DFT results

rev-vdW-DF2 run on α-cristobalite SiO2(101) with 4.9 single silanols per nm², band of the O-H stretch of OH bonded to Si (one mode per cell) at the reacting site after the step O-SiMe3* + MoO2Cl2 → O-MoO2Cl* + SiMe3Cl (earlier: SiMe3(NMe2) binds at O-H and loses NMe2 as HNMe2), 1.6 nm² cell (remark: such values missed their lab check in r2SCAN+rVV10; the product may have lower forms) finished: harmonic wavenumber = 3713 cm-1